Within transition-state theory on optB88-vdW//r2SCAN+rVV10, the reaction O-[C8H11O2Si]* + MoO2Cl2 → O-MoOCl2(O[C8H11O2Si])* at a full inhibitor layer of trimethoxy(phenyl)silane (bound by SiPh(OMe)3 + H* → SiC8H11O2* + CH4O; 2.1 per nm²), less one molecule per cell, on amorphous SiO2 with 4.1×10¹⁴ OH/cm² (in-plane cell area 1.45 nm², pressure of the gas 10 Pa) (remark: not checked against measurements; one patch of a glass that a learned potential made; the product can fall back, so it assumes a further step that takes 1 s; the reference layer relaxed to a lower form; the slab has a lower form; with estimated vibrations) is found to have a log10 of the net turnover frequency in s⁻¹ at 250 °C, neglecting competing reactions of -11.6, a log10 of the net turnover frequency in s⁻¹ at 400 °C, neglecting competing reactions of -12.1 and a log10 of the net turnover frequency in s⁻¹ at 550 °C, neglecting competing reactions of -12.4.
The reaction C2H5S2* + H* → ethanedithiol at a full inhibitor layer of 1,2-ethanedithiol (bound by ethanedithiol + NH2* → C2H5S2* + NH3; 3.4 per nm²) on amorphous Si3N4 with 4.3×10¹⁴ cm⁻² NH2 and 4.3×10¹⁴ cm⁻² NH (1.16 nm² periodic slab model) was studied in transition-state theory on optB88-vdW//r2SCAN+rVV10 (remark: r2SCAN+rVV10 missed its lab check on layers' densities and losses; a lower path may exist; its edge-sharing tetrahedra may be unusually reactive; one patch of a glass that a learned potential made; the adsorbed product is no minimum; the products lie above the transition state; the reference surface relaxed to a lower form; the slab has a lower form; with estimated vibrations), where its log10 of the net turnover frequency in s⁻¹ at 150 °C, neglecting competing reactions equals -22.3, its log10 of the net turnover frequency in s⁻¹ at 250 °C, neglecting competing reactions equals -14.7, its log10 of the net turnover frequency in s⁻¹ at 350 °C, neglecting competing reactions equals -9.6 and its log10 of the net turnover frequency in s⁻¹ at 450 °C, neglecting competing reactions equals -5.9.